tetragonal BaTiO3 (space group P4mm), Cu on Ti's site by DD-RSH-CAM (remark: further charges may be stable; By its imaginary polar vibration the perfect crystal would distort at 0 K, and these numbers are for the undistorted form) -> photoluminescence linewidth at 300 K for recombination of a conduction-band electron with the defect in charge state -1 0.69 eV